formula, case, method, remark, result
Hf–O bond cleavage in Hf(OH)3-OHf(OH)3 (a cluster model of HfO2) by HF in aqueous solution, "4 further explicit waters, etchant at 1 mol/L, a path on which the metal first binds the new group", LC-ωPBE-D3(BJ)/SMD//B3LYP-D4, "this method missed its lab check; includes the metal's uptake of water; the metal may hold too few waters; forms with a further bridge, which can be much lower, were left out", "relative free energy of the product complex (PC) at 25 °C, with the sum of the isolated reactants set to zero -139.3 kJ mol⁻¹"
"In-Ga-Zn oxide (amorphous, 2:3:1 metal atomic ratio)", "Ga atom (bonded to 4 O; 2.40 Å from the defect) at interstitial H (charge -1; as H on metal; nearest metals Ga at 1.5 Å, Ga at 2.4 Å, Ga at 2.8 Å, Ga at 3.1 Å and Ga at 3.3 Å)", r²SCAN, "not checked against measurements; a learned potential made the glass; usually not the lowest form at this charge; includes a lasting rearrangement of the glass; without the cell's charged background, about 0.2 eV higher per unit of positive charge; with the core hole its sign may differ", initial-state Ga 1s core-level binding energy shift relative to the Ga average in the defect-free film -0.37 eV; initial-state Ga 1s core-level binding energy shift relative to the same atom in the defect-free structure -0.61 eV